According to r2SCAN meta-GGA, N at the Σ9 (114)[1-10] symmetric tilt grain boundary in bcc W (one solute atom per 0.85 nm²) (remark: not checked against measurements) has an E_seg^FS of an interstitial solute from bulk W, solute kept at its as-cleaved position (negative = bound) of -3.28 eV.